## 3R-indium monoselenide, selenium-site sulfur (S_Se), site 3a at 0 0 0.28, in the growth that favours it most
r2SCAN+rVV10 with HSE06 band edges results
formation energy with Fermi level in mid gap: 0.08 eV

## Sr₂AgZn₇ (100) (P-4m2), SrAgZn₃-terminated, with SrZn₄ beneath and, on the other side, SrZn₄-terminated, with SrAgZn₃ beneath
r2SCAN results
mean surface energy: 0.88 J/m²
mean tensile surface stress averaged over directions: 0.3 N/m